Simulation summary

Crystal, Symmetry, Case, Functional, Remark, Result
a-InGaZnO4, -, "Ga atom (neighbours O at 1.91, 1.93, 1.96 and 2.17 Å; H at 1.67 Å; nearest metal Ga at 3.10 Å; 1.67 Å from the defect) at an O vacancy holding one H (charge +1; as H on metal; the missing O was bonded to 1 In, 1 Ga and 1 Zn; nearest metals Ga at 2.0 Å, In at 2.3 Å, Zn at 2.5 Å, Ga at 2.8 Å and Ga at 3.2 Å)", LAK on r2SCAN geometries, such values missed their lab check; a learned potential made the glass, gallium-71 quadrupolar coupling C_Q -21.6 MHz; ηQ 0.24
reaction Mo(CH2CHCH2)Cp(CO)2(g) + 8 NH3(g) → Mo(s) + 8 HCN(g) + 2 CO(g) + 13 H2(g), -, -, optB88-vdW//rev-vdW-DF2, "this method missed its lab check, putting depositions too far uphill", "reaction energy without zero-point or thermal corrections 17.82 eV; free energy of reaction, ΔGr, at 200 °C and a partial pressure of 1 bar for each gas 5.66 eV; free energy of reaction, ΔGr, at 300 °C and a partial pressure of 1 bar for each gas 3.77 eV; free energy of reaction, ΔGr, at 400 °C and a partial pressure of 1 bar for each gas 1.85 eV"
m-HfO2, -, "As_Hf center, charge -2, spin 1/2, about C1 symmetry, nucleus: As with 2 O at 1.85 to 1.86 Å, part of the defect and with the most spin", PBEsol on HSE06 geometries, this charge is never the stable one, quadrupole coupling constant e²qQ/h of ⁷⁵As -228 MHz; net spin within the atom's Voronoi cell 0.542 electrons
"dried a-SiO2 with strained, exposed Si atoms and 1.4 free OH groups per nm²", -, "N atom (in C4H13N2Si; bonded to 2 C and Si; one of 2 alike) of reacted SiH(NMe2)3 (split into C4H13N2Si (on O) and C2H6N (on Si)), at a coverage of 0.69/nm²", r2SCAN ΔSCF on r2SCAN+rVV10 geometries, "not checked against measurements; one small patch, and a learned potential made the glass; the surface is metastable, as it has a lower form; other products may be lower", "N 1s CLS (ref.: N bonded to 2 C and Si in SiH(NMe2)3 gas) 0.41 eV; N 1s core-level shift in the initial-state approximation, referenced to N bonded to 2 C and Si in gaseous HSi(NMe2)3 0.98 eV; final-state (screening) part of the N 1s shift (relative to N bonded to 2 C and Si in gaseous SiH(NMe2)3) -0.57 eV"
amorphous Ta2O5 with 4.7 OH per 100 Å² of surface, -, "reaction O-H* + MoO2Cl2 → O-MoO2Cl* + HCl at a full inhibitor layer of ethanol (bound by EtOH + OH* → C2H5O* + H2O; 4.7 per nm²), less one molecule per cell,, 1.27 nm² slab cell, gas phase at 10 Pa", transition-state theory on HSE06-D3(BJ)//r2SCAN+rVV10, "not checked against measurements; from a constrained structure, not a true saddle; one patch of a glass that a learned potential made; the products lie above the transition state; the slab has a lower form; with estimated vibrations", "log₁₀ of the net reaction rate per surface site (s⁻¹) at 250 °C, side reactions ignored 2.3; log₁₀ of the net reaction rate per surface site (s⁻¹) at 400 °C, side reactions ignored 1.7; log₁₀ of the net reaction rate per surface site (s⁻¹) at 550 °C, side reactions ignored 1.2"
zircon (ZrSiO4), -, "Vac_Zr center, charge -3, spin 1/2, about Cs symmetry, nucleus: Zr with 8 O at 1.97 to 2.38 Å, 2.37 Å from the atom with the most spin", PBEsol on HSE06 geometries, this charge is never the stable one; the state is in doubt; the isotropic part is numerically unsure by about 3 MHz; the isotropic part lacks core polarization, ⁹¹Zr Fermi contact term A_iso 6.41 MHz
a-Si3N4 with an areal density of 4.3 per nm² for NH2 and 4.3 per nm² for NH, -, "reaction [C6H3N3]H* + RuO4 → [C6H3N3]ORuO2(OH)* at a full inhibitor layer of benzotriazole (bound by benzotriazole + NH2* → C6H4N3* + NH3; 3.4 per nm²), less one molecule per cell,, 1.16 nm² slab cell, gas phase at 10 Pa", transition-state theory on HSE06-D3(BJ)//r2SCAN+rVV10, not checked against measurements; its edge-sharing tetrahedra may be unusually reactive; one patch of a glass that a learned potential made; the slab has a lower form; with estimated vibrations, "log₁₀ of the net reaction rate per surface site (s⁻¹) at 150 °C, side reactions ignored -3.6; log₁₀ of the net reaction rate per surface site (s⁻¹) at 250 °C, side reactions ignored -2.8; log₁₀ of the net reaction rate per surface site (s⁻¹) at 350 °C, side reactions ignored -2.2"
monolayer H-terminated Si(111) (one H per top Si atom) after uptake of a further 5.2 H atoms per nm², -, "removal of one surface atom as SiH3(g), simulation cell with a 1.15 nm² cross-section parallel to the surface", HSE06//r2SCAN+rVV10, "not checked against measurements; a rebuilt layer, which a real surface needn't reach; an upper bound", "lowest-energy removal cost among the sites examined, any ligands taken off the surface 2.93 eV"
Si–O bond scission by HF2⁻(aq) in the As-doped oxide cluster model Si(OH)3-OAs(OH)2, -, "3 added explicit waters, c(etchant) = 1 mol/L, along the associative path", PBE0-D3(BJ)/SMD//B3LYP-D4, this method missed its lab check, "free energy of the pre-reaction complex with respect to the isolated reactants at 25 °C 7.6 kJ/mol; relative Gibbs energy of TS1 (Si-F bond forming and H transfer, 25 °C, separated reactants taken as zero) 50.4 kJ/mol; relative free energy ΔG of the adduct IM1 at 25 °C (separated reactants taken as zero) 31.8 kJ/mol; Gibbs free energy of the second transition state (H transfer) relative to the separated reactants at 25 °C 37.2 kJ/mol; free energy of intermediate 2 (an adduct) with respect to the isolated reactants at 25 °C 35.7 kJ/mol; ΔG(separated reactants → Si-O cleavage TS3) at 25 °C 36.6 kJ/mol"
Ta at the Σ7 (0001) twist grain boundary in hcp Ru, -, "substituting for Ru, 2.26 solute atoms per nm²", PBEsol + Landauer transport, the same calculation in r2SCAN missed its lab check on pure metals' clean boundaries; the solute changed the boundary's structure; may not be converged, additional specific resistance due to the solute 0.078 fΩ m²; ASR (area-specific resistance) 0.703 fΩ m²; average probability of electron reflection 54.1 %; ballistic Landauer conductance per unit area 0.7694 ×10¹⁵ S/m²
m-ZrO2, -, "Hg_Zr center, μ_tot(q = 0) = 0 μB, μ_tot(q = -1) = 1 μB, q = -1 in a metastable atomic configuration", HSE06, one charge is never the lowest (negative U), (1-/0) defect level above the top of the valence band 4.03 eV; (1-/0) defect level below the bottom of the conduction band 1.26 eV
a-HfO2/a-Al2O3 stack, -, Al atom (bonded to 3 O at 1.83 to 1.87 Å and 1 Hf at 3.09 Å; 1.5 Å from the defect's centre; 1.1 Å into the amorphous Al2O3 from the interface) at an O vacancy (charge -2; 0.5 Å into the amorphous Al2O3 from the interface) in a stack, HSE06 ΔSCF, atoms' shifts narrowly missed their lab check; one small model of the interface; the frozen core made Al's shifts 12% off in test molecules, Al 2p core-level shift with respect to the mean binding energy in the interior of a-Al2O3 without the defect -1.59 eV
alpha-Al2O3, "R-3c, No. 167", "C_O center, charge -1, spin 1/2, about C2 symmetry, nucleus: Al with 5 O at 1.87 to 2.10 Å and 1 C at 1.96 Å, 1.96 Å from the atom with the most spin, mean of 2 alike", DD-PBE0 on HSE06 geometries, the isotropic part lacks core polarization, ²⁷Al isotropic hyperfine coupling constant 58.5 MHz; ²⁷Al anisotropic hyperfine constant b (A∥ = a + 2b) 6.54 MHz
cubic In2O3, -, "F_i–F_i complex, charge -1, spin 1/2, about C1 symmetry, nucleus: O with 3 In at 2.13 to 2.26 Å and 1 F at 2.31 Å, with the most spin", HSE06, -, isotropic ¹⁷O HFCC -50.9 MHz; A_dip(¹⁷O) (A∥ = A_iso + 2A_dip) -131 MHz; ¹⁷O CQ -13.6 MHz; quadrupolar asymmetry parameter ηQ 0.06; net spin within the atom's Voronoi cell 0.875 electrons; atomic s spin population ρs (PAW sphere) 0.013 electrons
m-HfO2(010) between two W(110) contacts (5.6 extra O/nm²), -, added O atom (bonded to 5 W at 1.96 to 2.32 Å; 3.5 Å into the electrode from the electrode's outer plane) at interstitial O (3.5 Å into the electrode from the electrode's outer plane) in a stack, PBEsol ΔSCF on r2SCAN geometries, atoms' shifts narrowly missed their lab check; one small model of the interface, "O 1s CEBE (zero at EF, scale calibrated to one measured line) 532.51 eV"
38.2°[111] (0 1 -1)/(-5 8 -3) ATGB in fcc Ir, -, -, r2SCAN, -, V_exc per unit area 0.36 Å; shortest iridium-iridium distance 2.53 Å
LiIrB, Fddd, "r2SCAN structure, axes a < b < c", LAK, -, ballistic conductance per unit area across the (001) plane 0.0920 ×10¹⁵ S/m²; ballistic conductance per unit area across the (100) plane 0.124 ×10¹⁵ S/m²; ballistic conductance per unit area across the (010) plane 0.158 ×10¹⁵ S/m²; ballistic conductance per unit area across the (110) plane 0.141 ×10¹⁵ S/m²; ballistic conductance per unit area across the (101) plane 0.129 ×10¹⁵ S/m²; ballistic conductance per unit area across the (011) plane 0.142 ×10¹⁵ S/m²
GaN, -, "Vac_N–H_i complex, charge +2, C3v symmetry, local vibrational mode: the highest of 2, 2-fold degenerate", PBEsol at r2SCAN's lattice, the H fills the vacancy; may lie within the host's longitudinal optical band, "ω_harm (72-site cell, 1 k-point) 747 cm⁻¹"